MgAgZn2 (I4/mmm) by r²SCAN => resistivity at 300 K 7.3 μΩ cm
MgCdCu2 (Fm-3m) by GGA-PBEsol => resistivity at 300 K 4.6 μΩ cm
SrZnInGa2 intermetallic (Imm2) by r²SCAN => resistivity at 300 K 14.9 μΩ cm
titanium nickel antimonide TiNiSb (P63mc) by GGA-PBEsol => resistivity at 300 K 57.7 μΩ cm
Ti6AuPd intermetallic (Pm-3) by r²SCAN => resistivity at 300 K 56.6 μΩ cm
Nb3Ru intermetallic (Immm) by GGA-PBEsol => resistivity at 300 K 9.7 μΩ cm
AgAl7 intermetallic (C2/m), constrained to the CuAl7 lattice by GGA-PBEsol => resistivity at 300 K 5.6 μΩ cm
scandium hafnium titanium carbide ScHfTi2C4 (P2/m) by GGA-PBEsol => resistivity at 300 K 7.6 μΩ cm
Hf4C2AsSe (P-6m2) by GGA-PBEsol => resistivity at 300 K 23.0 μΩ cm
Pt2RhZn intermetallic (Pmm2) by r²SCAN => resistivity at 300 K 33.5 μΩ cm
MoCu2Ag intermetallic (P4/mmm) by r²SCAN => resistivity at 300 K 13.5 μΩ cm
Y2Zn3Al intermetallic (Cm) by GGA-PBEsol => resistivity at 300 K 37.2 μΩ cm
LaPdGa2Si (Imm2) by GGA-PBEsol => resistivity at 300 K 29.3 μΩ cm
SrSi2 (P63/mmc) by r²SCAN => resistivity at 300 K 23.8 μΩ cm
TaNi6Ga intermetallic (P-6m2) by r²SCAN => resistivity at 300 K 34.2 μΩ cm
Cu3Au-type LiAu3 by GGA-PBEsol => resistivity at 300 K 7.7 μΩ cm
MgScIrRh intermetallic (F-43m) by r²SCAN => resistivity at 300 K 3.8 μΩ cm
Y3Mg2In intermetallic (P4/mmm), constrained to the Y3Ag2In lattice by r²SCAN => resistivity at 300 K 49.7 μΩ cm
niobium hafnium carbide Nb2HfC3 (Immm), constrained to the Nb2TiC3 lattice by r²SCAN => resistivity at 300 K 16.4 μΩ cm
Sc6Sn2C (Fm-3m) by r²SCAN => resistivity at 300 K 52.5 μΩ cm
MgCuAl intermetallic (Cmcm) by GGA-PBEsol => resistivity at 300 K 7.6 μΩ cm
BaMg6Al2 intermetallic (P4/mmm) by GGA-PBEsol => resistivity at 300 K 13.9 μΩ cm
CaSr3Zn2 (P4mm), on the lattice of BaSr3Zn2 by GGA-PBEsol => resistivity at 300 K 25.9 μΩ cm
HfScCu (P4/mmm) by GGA-PBEsol (remark: doubtful) => resistivity at 300 K 151.4 μΩ cm
PtPd intermetallic (P-6m2) by GGA-PBEsol => resistivity at 300 K 17.8 μΩ cm
Ga2Hf4CN (P-3m1), constrained to the Ti4Ga2CN lattice by r²SCAN => resistivity at 300 K 18.1 μΩ cm
Mg3Ir2RhSn3 intermetallic (P-62m) by GGA-PBEsol => resistivity at 300 K 22.6 μΩ cm
ZrTaAg (P4/nmm) by r²SCAN => resistivity at 300 K 31.0 μΩ cm
ZrGe (zirconium monogermanide) (Fm-3m) by GGA-PBEsol => resistivity at 300 K 31.1 μΩ cm [experiment: ZrGe (Pnma): resistivity = 61.8 μΩ cm (298 K)]
WPt2 intermetallic (Cmcm) by GGA-PBEsol => resistivity at 300 K 21.2 μΩ cm
Ti2Zr4N3 (Cm), on the lattice of Ti2Nb4N3 by GGA-PBEsol => resistivity at 300 K 90.4 μΩ cm
vanadium nitride V3N2 (R-3c) by r²SCAN => resistivity at 300 K 55.5 μΩ cm